{"formula": "epsilon-lutetium sesquisulfide(0001)", "case": "12.0 Å film", "xc": "r2SCAN+D4", "electron affinity [eV]": 4.93}
{"formula": "GeSSe", "case": "2D form", "xc": "LDA", "remark": "doubtful", "electron affinity [eV]": 6.20}
{"formula": "TlVO3", "sg": "Pbcm", "case": "(010) surface, 11.0 Å film", "xc": "PBEsol", "electron affinity [eV]": 4.15}
{"formula": "potassium yttrium tetrafluoride (KYF4)", "case": "slab cut parallel to the (11-20) plane, about 8 Å thick (on the ordered crystal's own axes), with Cs for the outermost K", "xc": "PBE", "electron affinity [eV]": 1.00}
{"formula": "HfO2", "sg": "P42/nmc", "case": "(100) surface, 12.4 Å film", "xc": "PBEsol", "electron affinity [eV]": 1.85, "measured": "HfO2 (phase not stated): electron affinity 2.5 eV"}
{"formula": "monoclinic MgCdCl4", "sg": "C2/m, No. 12", "case": "2D form, 1 layer", "xc": "LDA", "electron affinity [eV]": 4.07}
{"formula": "trigonal WSTe", "sg": "P-3m1, No. 164", "case": "2D form, 1 layer", "xc": "PBE+D3(BJ)", "remark": "doubtful", "electron affinity [eV]": 4.41}
{"formula": "orthorhombic Cu2ClBr(010)", "sg": "Pmc2_1, No. 26", "case": "13.2 Å film", "xc": "PBEsol", "electron affinity [eV]": 4.19}